Calculated properties

According to r²SCAN+rVV10, a W_Ga center in AlGaSb2 in #115 (ordered phase of the alloy) has a nearest-neighbour W–Sb distance, charge state +1 of 2.67 angstrom and a W dopant offset from the lattice site at q = +1 of 0.06 angstrom.